Computed values

Ag2HgHfSTe3 (space group Cm, monoclinic)
functional: r²SCAN
density: 6.718 g/cm³
mean distance to the nearest neighbour: 2.603 Å
lattice constant a: 8.872 Å
lattice constant b: 8.976 Å
lattice constant c: 7.590 Å
β of the conventional cell: 124.3 °

SrS2 (space group Immm, orthorhombic)
functional: HSE
density: 3.143 g/cm³
mean distance to the nearest neighbour: 2.416 Å
lattice constant a: 5.234 Å
lattice constant b: 5.330 Å
lattice constant c: 5.746 Å
mean distance from the Sr site to its 8 nearest neighbours: 3.076 Å

KAsS2 (space group P-3m1, trigonal)
functional: r²SCAN
density: 3.193 g/cm³
mean distance to the nearest neighbour: 2.752 Å
lattice constant a: 3.812 Å
lattice constant c: 7.362 Å
mean distance from the As site to its 6 nearest neighbours: 2.616 Å

AgSbF6 (space group R-3, rhombohedral), at 12 GPa
functional: GGA-PBEsol
density: 5.900 g/cm³
mean distance to the nearest neighbour: 1.944 Å
shortest distance from F to its first shell of neighbours: 1.890 Å
longest distance from F to its first shell of neighbours: 1.890 Å
expt.: AgSbF6 (KSbF6 type, cubic, Ia-3) at ambient pressure: density = 4.75 g/cm³ (pycnometry)

RbSrBi (space group P4/nmm, tetragonal)
functional: HSE
density: 4.377 g/cm³
mean distance to the nearest neighbour: 3.501 Å
lattice constant a: 5.744 Å
lattice constant c: 8.785 Å
mean distance from the Bi site to its 5 nearest neighbours: 3.456 Å

La2YCuO6 (space group P2/m, monoclinic)
functional: r²SCAN
density: 6.182 g/cm³
mean distance to the nearest neighbour: 2.080 Å
lattice constant a: 3.862 Å
lattice constant b: 5.545 Å
lattice constant c: 6.770 Å
β of the conventional cell: 102.8 °

Li2TaNbO6 (space group Imm2)
functional: HSE
density: 5.174 g/cm³
mean distance to the nearest neighbour: 1.879 Å
lattice constant a: 5.501 Å
lattice constant b: 7.719 Å
lattice constant c: 5.800 Å
mean distance from the Li site to its 12 nearest neighbours: 2.732 Å

Ga5AlSb6 (space group P3m1, trigonal)
functional: r²SCAN
density: 5.291 g/cm³
mean distance to the nearest neighbour: 2.655 Å
lattice constant a: 4.327 Å
lattice constant c: 21.41 Å
mean distance from the Sb site to its 4 nearest neighbours: 2.659 Å

BeAu2SiSe4 (space group I-42m, tetragonal)
functional: HSE
density: 6.995 g/cm³
mean distance to the nearest neighbour: 2.367 Å
lattice constant a: 5.352 Å
lattice constant c: 12.38 Å
mean distance from Au to its 4 nearest neighbours: 2.608 Å

SrCaHgF6 (space group Imm2)
functional: r²SCAN
density: 5.586 g/cm³
mean distance to the nearest neighbour: 2.386 Å
lattice constant a: 3.961 Å
lattice constant b: 5.605 Å
lattice constant c: 11.85 Å
mean distance from Ca to its 8 nearest neighbours: 2.378 Å

CaSiP2 (space group I-42d, tetragonal)
functional: r²SCAN
density: 2.495 g/cm³
mean distance to the nearest neighbour: 2.401 Å
lattice constant a: 6.594 Å
lattice constant c: 7.967 Å
mean distance from Ca to its 4 nearest neighbours: 2.895 Å

ScZrSnN (space group P63mc, hexagonal)
functional: r²SCAN
density: 6.543 g/cm³
mean distance to the nearest neighbour: 2.452 Å
lattice constant a: 3.288 Å
lattice constant c: 14.58 Å
mean distance from the Zr site to its 3 nearest neighbours: 2.308 Å